| Compound | Symmetry | System | Method | Remark | Result |
|---|---|---|---|---|---|
| MgZn₃Se₄ | No. 215 | Bᵢ, an ordered alloy | HSE | a lower state may be missing; this method missed its lab check | max. stable charge state q 3 e; lowest charge state that is stable -1 e |
| ferroelectric LN | - | B_Nb | r2SCAN with HSE06 band edges | the carriers may be the host's own; a charge may not be stable | max. stable charge state q 4 e |